According to HSE, KSi<sub>2</sub>N<sub>3</sub> (P2<sub>1</sub>/c, no. 14) has a volume of 11.8 Å³ per atom.
According to r²SCAN+rVV10, Ti2O3(C4O4) (Cmmm) has a calculated least direct gap of 1.83 eV.
According to r²SCAN+rVV10, Pt<sub>2</sub>Zn<sub>2</sub>SnSb (P-4m2, no. 115) has a density of 10.87 g/cm³, an energy above competing phases of 51 meV/atom, a cohesive energy of 4.11 eV/atom and a states at Fermi level of 0.39 per eV per atom.
According to r²SCAN+D4, Lu2AgCuSe4 (Pmn21) has a density of 7.51 g/cm³ and an energy above competing phases of 32 meV/atom.
At the r²SCAN level, CaCrN<sub>2</sub> (I-42d, no. 122) shows a net moment of 0.50 μB per atom.
At the a calculation of effective masses (r²SCAN on HSE06's structure, without spin-orbit coupling) level, HgAs<sub>2</sub>O<sub>6</sub> (P-31m, no. 162) shows a hole mass in the lightest direction of 0.73 mₑ, a hole mass in the heaviest direction of 1.34 mₑ, a holes' distance to the next band at their edge of 0.00 eV, an electrons' least distance to the next band, among the states near their edge of 4.12 eV and a holes' least distance to the next band, among the states near their edge of 0.00 eV.
According to r²SCAN, from the Fermi surface, Th<sub>3</sub>Tc<sub>2</sub>Ge<sub>3</sub> (Cmcm, no. 63) has a mean plasma frequency of 1.65 eV.
At the r²SCAN level, LiNbO3-type gallium ferrite shows an energy of formation of -1.85 eV per atom.
At the r²SCAN+rVV10 level, Th2NiAs2Po4 (Amm2) shows a width of the hyperbolic range of photon energy of 1.45 eV, a chroma C* of 5, a lightness L* of 74, a redness a* of 2, a yellowness b* of 4 and a least plasma energy over polarisations of 0.75 eV.
According to r²SCAN+rVV10, Hf<sub>5</sub>Si<sub>3</sub>N (Cmcm, no. 63) has a density of 11.29 g/cm³, an energy above competing phases of 99 meV/atom, a cohesive energy of 6.89 eV/atom and a states at Fermi level of 0.29 per eV per atom.
At the r²SCAN level, NaAu2Bi (Fm-3m) shows a volume of 21.7 Å³ per atom.
At the r²SCAN level, Nb4SnB2S (P-6m2) shows an energy of formation of -0.76 eV per atom.
At the r²SCAN+rVV10 level, Y<sub>6</sub>Cu<sub>3</sub>I<sub>25</sub> (Cm, no. 8) shows an energy of formation of -1.13 eV per atom.
At the PBEsol, harmonic level, NaGeBr<sub>3</sub> (R-3, no. 148) shows a lowest optical phonon at Γ (negative if imaginary) by PBEsol of 40 cm⁻¹, a highest phonon at Γ without the LO shift by PBEsol of 191 cm⁻¹, a lowest phonon among the waves that double the cell (negative if imaginary) by PBEsol of 18 cm⁻¹, a most imaginary phonon (negative, or 0 if there is none) by PBEsol of 0 cm⁻¹, a top of the phonon spectrum by PBEsol of 208 cm⁻¹ and a mean phonon frequency by PBEsol of 97 cm⁻¹.
At the r²SCAN level, Lu<sub>3</sub>Si<sub>5</sub>H (P-62m, no. 189) shows an energy of formation of -0.57 eV per atom.
In experiments on GaSb (F-43m), the static permittivity is 15 (298 K). At the r²SCAN+rVV10 level, zinc-blende gallium antimonide shows a static permittivity of 16.3.